First-principles data

Calculations on gas-phase DEA to YCl3(py) forming YCl2(py)⁻ + Cl (py: pyridine) with B2GP-PLYP-D3(BJ)//ωB97X-D3(BJ) (remark: not checked against measurements) yield a minimum energy thermochemically required for the reaction at 0 K of 3.30 eV. Calculations on the gas-phase ion-pair formation e⁻ + Te(NH2)(NEt2) → Te(NH2)⁻ + NEt2⁺ (rearranged) + e⁻ with B2GP-PLYP-D3(BJ)//ωB97X-D3(BJ) (remark: not checked against measurements) yield a minimum energy thermochemically required for the reaction at 0 K of 5.40 eV.